rev-vdW-DF2//r2SCAN+rVV10 gives EtNH2 adsorbed on fluorinated monoclinic HfO2(-111), with 18.3 F per nm² (non-dissociative adsorption, θ = 0.76 nm⁻²) (remark: not checked against measurements; the surface is metastable, as it has a lower form; a bond of the surface opens) an adsorbate binding energy Eb (more negative = stronger binding) of -1.48 eV.

vdW-DF2 gives clean TaC(100) with adsorbed HCl (non-dissociative adsorption, θ = 0.78 nm⁻²) (remark: the same calculation in r2SCAN+rVV10 missed its lab check; at best metastable, as a reacted form is lower in r2SCAN+rVV10) an adsorbate binding energy Eb (more negative = stronger binding) of -0.25 eV.

RPBE-D3//r2SCAN+rVV10 gives SiH₄ adsorbed on bare C(100)-(2×1), symmetric-dimer reconstruction (non-dissociative adsorption, θ = 0.99 nm⁻²) (remark: the same calculation in r2SCAN+rVV10 missed its lab check; at best metastable, as a reacted form is lower in r2SCAN+rVV10) an adsorbate binding energy Eb (more negative = stronger binding) of -0.17 eV.

ωB97M-V//r2SCAN+rVV10 gives SiMe3(NEt2) adsorbed on Si(100)-(2×1), with one H on each dimer atom (non-dissociative adsorption, θ = 0.85 nm⁻²) (remark: not checked against measurements) an adsorbate binding energy Eb (more negative = stronger binding) of -0.69 eV.

HSE06-D3//r2SCAN+rVV10 gives TiCl4 adsorbed on fluorinated anatase TiO2(001), with 4.7 terminal F per nm² (non-dissociative adsorption, θ = 0.78 nm⁻²) (remark: not checked against measurements; the real surface's reconstruction is left out) an adsorbate binding energy Eb (more negative = stronger binding) of -1.50 eV.

HSE06-D3//r2SCAN+rVV10 predicts that SnF₄-adsorbed α-cristobalite SiO₂ (101) surface, 4.9 single silanol groups/nm² (non-dissociative adsorption, θ = 0.61 nm⁻²) (remark: the same calculation in r2SCAN+rVV10 missed its lab check) has an adsorbate binding energy Eb (more negative = stronger binding) of -1.56 eV.

RPBE-D3//r2SCAN+rVV10 gives NH3 adsorbed on bare β-Si3N4(10-10) (coverage 0.76 per nm², intact) (remark: not checked against measurements) an adsorbate binding energy Eb (more negative = stronger binding) of -1.92 eV.

RPBE-D3//r2SCAN+rVV10 predicts that HNMe2 adsorbed on Ge(100)-(2×1), with one H on each dimer atom (non-dissociative adsorption, θ = 0.78 nm⁻²) (remark: not checked against measurements) has an adsorbate binding energy Eb (more negative = stronger binding) of -0.29 eV.

RPBE//rev-vdW-DF2 predicts that HN(CH₃)₂* on the Mo/N-terminated β-Mo₂N(001) surface (remark: the same calculation in rev-vdW-DF2 missed its lab check) has an adsorption energy ΔE_ads (exothermic negative) of -0.55 eV and a formation energy (gas-phase references: CH₄, NH₃, H₂) of 1.64 eV.

ωB97M-V//r2SCAN+rVV10 predicts that ZnEt2 adsorbed on hydroxylated bixbyite In2O3(111), with 3.4 bridging OH per nm² (coverage 0.56 per nm², intact) (remark: not checked against measurements; at best metastable, as a reacted form is lower in r2SCAN+rVV10; a bond of the surface opens) has an adsorbate binding energy Eb (more negative = stronger binding) of -1.13 eV.

optB88-vdW//rev-vdW-DF2 gives SiI₂ adsorbed on the Si-terminated Mo₅Si₃(110) surface (remark: the same calculation in rev-vdW-DF2 missed its lab check) an adsorption energy ΔE_ads (exothermic negative) of -2.81 eV and a formation energy (gas-phase references: HI, SiH₄, H₂) of -2.94 eV.

r2SCAN+rVV10 gives SiCl₂-adsorbed hydroxylated α-Al₂O₃ (0001) surface, 15.3 bridging OH groups/nm² (non-dissociative adsorption, θ = 0.73 nm⁻²) (remark: not checked against measurements) an adsorbate binding energy Eb (more negative = stronger binding) of -1.66 eV.

optB88-vdW//rev-vdW-DF2 gives Si₂Cl₆/HfSi(210) (Si termination, lattice parameters b < c < a) (remark: the same calculation in rev-vdW-DF2 missed its lab check; a pose with a barely broken bond is lower; some starts fell apart, so it may be short-lived) an adsorption energy ΔE_ads (exothermic negative) of -1.66 eV and a formation energy (gas-phase references: HCl, SiH₄, H₂) of -6.57 eV.

r2SCAN+rVV10//rev-vdW-DF2 gives Ni(Me-amd)2 adsorbed on Al/Ni-terminated NiAl(110) precovered with 21.9 Ni per nm² (1.64 nm² cell, Me-amd: N,N'-dimethylacetamidinate) (remark: the same calculation in rev-vdW-DF2 missed its lab check on clean surfaces; the surface itself rearranges; may include the slab's own magnetism; the program warned about an electronic state) an adsorption energy ΔE_ads (exothermic negative) of -4.18 eV.

r2SCAN+rVV10 predicts that SiH2(NMe2)2 adsorbed on Ru(0001), with a full layer of H in fcc hollows (coverage 0.99 per nm², intact) (remark: not checked against measurements) has an adsorbate binding energy Eb (more negative = stronger binding) of -0.64 eV.

RPBE-D3//r2SCAN+rVV10 predicts that AlMe2Cl adsorbed on fluorinated bixbyite Y2O3(111), with 3.1 bridging F per nm² (coverage 0.52 per nm², intact) (remark: not checked against measurements; counts from the monomer, though the vapour can be largely dimers) has an adsorbate binding energy Eb (more negative = stronger binding) of -2.50 eV.

r2SCAN+rVV10 predicts that SiH2(NEt2)2 adsorbed on bare C54-TiSi2(001) (non-dissociative adsorption, θ = 0.64 nm⁻²) (remark: not checked against measurements; partly dissociated, with a bond stretched by over 18%; the thin slab distorts; the surface is metastable, as it has a lower form) has an adsorbate binding energy Eb (more negative = stronger binding) of -1.73 eV.

rev-vdW-DF2 gives COS adsorbed on the clean W(110) surface (non-dissociative adsorption, θ = 0.88 nm⁻²) (remark: the same calculation in r2SCAN+rVV10 missed its lab check; at best metastable, as a reacted form is lower in r2SCAN+rVV10) an adsorbate binding energy Eb (more negative = stronger binding) of -2.84 eV.

rev-vdW-DF2//r2SCAN+rVV10 predicts that atomic H adsorbed on AlN(10-10), with one F on each top Al and one H on each top N (coverage of 1.08 nm⁻²) (remark: not checked against measurements) has an adsorbate binding energy Eb (more negative = stronger binding) of -0.10 eV and an adsorption energy referenced to half a gas-phase H₂ molecule of 2.33 eV.

RPBE-D3//r2SCAN+rVV10 gives adsorbed Cl atom on the bare (110) surface of In₀.₅Ga₀.₅As (coverage of 0.69 nm⁻²) (remark: the same calculation in r2SCAN+rVV10 missed its lab check; the alloy is an ordered stand-in) an adsorbate binding energy Eb (more negative = stronger binding) of -2.49 eV and an adsorption energy referenced to half a gas-phase Cl₂ molecule of -1.20 eV.

r2SCAN+rVV10 predicts that AlCl₃ on the clean TiN(111) surface, Ti-terminated (non-dissociative adsorption, θ = 1.08 nm⁻²) (remark: this method missed its lab check; the slab's magnetism is unchecked; the slab's magnetism is probably much exaggerated; counts from the monomer, though the vapour can be largely dimers; at best metastable, as a reacted form is lower in r2SCAN+rVV10) has an adsorbate binding energy Eb (more negative = stronger binding) of -3.06 eV.

r2SCAN+rVV10//rev-vdW-DF2 gives the BHCl₂/Co(0001) adsorption system (remark: the same calculation in rev-vdW-DF2 missed its lab check) an adsorption energy ΔE_ads (exothermic negative) of -1.89 eV and a formation energy (gas-phase references: HCl, BH₃, H₂) of -3.66 eV.

r2SCAN+rVV10 predicts that ZrCl₄ adsorbed on the clean Cu(111) surface (non-dissociative adsorption, θ = 1.14 nm⁻²) (remark: this method missed its lab check) has an adsorbate binding energy Eb (more negative = stronger binding) of -1.39 eV.

r2SCAN+rVV10 gives SiH3(NiPr2) adsorbed on a free monolayer of WSe2 (coverage 0.66 per nm², intact) (remark: not checked against measurements) an adsorbate binding energy Eb (more negative = stronger binding) of -0.53 eV.